DFT results

1. TiTaNbRu3 (space group P4mm): PBEsol lowest optical phonon frequency at Γ (imaginary shown as negative) 81.55 cm⁻¹
2. B2 TiRu (space group Pm-3m), La substituting for Ti, 1 in 16: PBEsol unit cell dimension a 3.076 Å, average bond length at the dopant site (8 nearest neighbors) 2.767 Å, relative change in volume per atom 2.899 %
3. Mg4In3 (space group P63/m), (0001)-oriented surface, 10.6 Å film: LDA (remark: doubtful: it includes the strain energy of another functional's geometry) specific surface energy 0.6 J/m2
4. Fe4Co3Ni9 (space group P-4m2): optB86b-vdW electronic density of states near the Fermi level (within about 0.4 eV) 0.870 states/eV per atom, spin polarization near E_F -50.74 %, maximum spin magnetic moment on a single atom 2.828 μB
5. TlCuTiSe3 (space group P21/m): PET-OMAD-S (machine-learned potential) ΔH_f -0.7 eV atom⁻¹
6. InGaAlN3 (space group Cc), Cd-for-In substitution (Cd(In)), 1 in 6: r2SCAN M_tot per cell 0.999 μB, maximum spin magnetic moment on a single atom 0.171 μB
7. PtPd2Te6 (space group R-3): PBEsol electronic density of states near the Fermi level (within about 0.2 eV) 0.485 states/eV per atom, G_Hill 33.43 GPa, E_VRH 86.00 GPa, C11 136.2 GPa, C12 51.99 GPa, C13 43.94 GPa
8. P4N6O (space group Pnnm), (010)-oriented surface, 3.4 Å film: PBEsol conduction band minimum below the vacuum level 5.2 eV
9. Y2NiIn (space group P4/mmm), (110) surface, 7.2 Å film: MACE-MPA-0 (machine-learned potential) specific surface energy 0.9 J/m2
10. L12 Fe3Pt, vanadium-for-Fe substitution, 1 in 24: r2SCAN (remark: doubtful) electronic density of states near the Fermi level (within about 0.4 eV) 0.809 states/eV per atom, spin polarization near E_F -68.83 %, M_tot per cell 66.16 μB, maximum spin magnetic moment on a single atom 2.969 μB
11. Pd2Ag7 (space group P-62m), neutral antisite Pd on the Ag sublattice (Pd(Ag)) (13-fold site), 27-atom cell: HSE06 electronic density of states near the Fermi level (within about 0.4 eV) 0.217 states/eV per atom
12. PtPd2Al (space group Fmmm), Ni substituting for Al, 1 in 8: r²SCAN+rVV10 electronic density of states near the Fermi level (within about 0.4 eV) 0.652 states/eV per atom, spin polarization near E_F -10.18 %, M_tot per cell 1.786 μB, maximum spin magnetic moment on a single atom 1.178 μB